Formula	Space group	System	Functional	Result	expt.
CdCuZn2O4	P2/m, No. 10	-	r²SCAN	density of states within about 0.2 eV of the Fermi level 0.414 states/eV per atom	-
FeCoNi3	R3m, No. 160	-	r²SCAN	density of states within about 0.2 eV of the Fermi level 0.889 states/eV per atom; spin polarisation near the Fermi level -69.73 %; largest spin moment on one atom 2.843 μB	-
LaCoGa6	P4/mmm, No. 123	-	r2SCAN+SOC	density of states within about 0.2 eV of the Fermi level 0.379 states/eV per atom	-
Zr2Mo2CN3	Imm2, No. 44	+1% uniaxial strain along [010], other dimensions held	r²SCAN	density of states within about 0.2 eV of the Fermi level 0.434 states/eV per atom; energy relative to the unstrained cell 2.101 meV/atom; uniaxial stress, positive in tension 6.168 GPa	-
HfTi2S2Se4	P3m1, No. 156	-	r2SCAN+D3(BJ)	density of states within about 0.2 eV of the Fermi level 0.128 states/eV per atom; shear modulus (Hill average) 27.09 GPa; Young's modulus (Hill average) 65.94 GPa; elastic constant C11 133.8 GPa; elastic constant C12 28.10 GPa; elastic constant C13 10.03 GPa	-
Hf5ZrAlAs2	Amm2	-	HSE	density of states within about 0.2 eV of the Fermi level 0.208 states/eV per atom	-
SiGe2	P6222, No. 180	-	OFR2	density of states within about 0.2 eV of the Fermi level 0.420 states/eV per atom	-
Ba2AlO4	I4/mmm	-	DFT-LDA	density of states within about 0.2 eV of the Fermi level 0.985 states/eV per atom	-
PdAu4	Immm, No. 71	-	r²SCAN	density of states within about 0.2 eV of the Fermi level 0.284 states/eV per atom; shear modulus (Hill average) 21.12 GPa; Young's modulus (Hill average) 60.66 GPa; Poisson's ratio (Hill average) 0.436; longitudinal speed of sound in a polycrystal 3.265 km/s; transverse speed of sound in a polycrystal 1.099 km/s	-
Co2PtTiSi2	P-4m2, No. 115	on the lattice of Co2PtNiSi2	r²SCAN	density of states within about 0.2 eV of the Fermi level 0.807 states/eV per atom	-
MoCu4	I4/m, No. 87	-	GGA-PBEsol	density of states within about 0.2 eV of the Fermi level 0.890 states/eV per atom	-
CrCo5	P4/mmm, No. 123	-	GGA-PBEsol	density of states within about 0.2 eV of the Fermi level 1.360 states/eV per atom; spin polarisation near the Fermi level -32.09 %; largest spin moment on one atom 1.575 μB	-
NiAs-type CrS	P63/mmc	on the lattice of NbS	MVS	density of states within about 0.2 eV of the Fermi level 0.461 states/eV per atom; mean Fermi velocity 3.046 10⁵ m/s; spin polarisation near the Fermi level 52.45 %; largest spin moment on one atom 3.778 μB	unstrained CrS (monoclinic, C2/c): ordered moment 3.4 μB (for Cr, neutron diffraction)
V3FeAl2C2	P3m1, No. 156	+2% biaxial strain in the (0001) plane	SOGGA	density of states within about 0.2 eV of the Fermi level 0.490 states/eV per atom; spin polarisation near the Fermi level -24.46 %; largest spin moment on one atom 1.595 μB	-
IrRu	P-3m1, No. 164	-	r2SCAN+SOC	density of states within about 0.2 eV of the Fermi level 0.949 states/eV per atom	-
MnCo2Ni5	Cmmm, No. 65	-	GGA-PBEsol	density of states within about 0.2 eV of the Fermi level 1.189 states/eV per atom; spin polarisation near the Fermi level -38.98 %; largest spin moment on one atom 2.859 μB	-
SnSi3C2Ge2	Cm, No. 8	-	WC	density of states within about 0.2 eV of the Fermi level 0.244 states/eV per atom	-
AuAg2In4	C2/m	-	GGA-PBEsol	density of states within about 0.2 eV of the Fermi level 0.394 states/eV per atom	-
NiAs-type ZrTe	P63/mmc, No. 194	-	HSE	density of states within about 0.2 eV of the Fermi level 0.240 states/eV per atom; energy relative to the P-6m2 structure 90.07 meV/atom	-
TaNbMo8	P4/m, No. 83	-	GGA-PBEsol	density of states within about 0.2 eV of the Fermi level 0.507 states/eV per atom	-
RhNi3Cu4	I4/mmm	at 10 GPa	r²SCAN	density of states within about 0.2 eV of the Fermi level 1.132 states/eV per atom; spin polarisation near the Fermi level -68.56 %; largest spin moment on one atom 0.664 μB	-
Hf2FeCo6	C2/m, No. 12	-	PBEsol+SOC	density of states within about 0.2 eV of the Fermi level 1.350 states/eV per atom; largest spin moment on one atom 1.886 μB; largest orbital moment on one atom, in size 0.073 μB	-
Ca2VO4	I4/mmm	-	r²SCAN	density of states within about 0.2 eV of the Fermi level 0.271 states/eV per atom; spin polarisation near the Fermi level 93.05 %; shear modulus (Hill average) 87.99 GPa; Young's modulus (Hill average) 223.8 GPa; elastic constant C11 302.1 GPa; elastic constant C12 78.86 GPa	-
La2Cu2AlInGa4	Pmm2, No. 25	-	r2SCAN+D4	density of states within about 0.2 eV of the Fermi level 0.267 states/eV per atom	-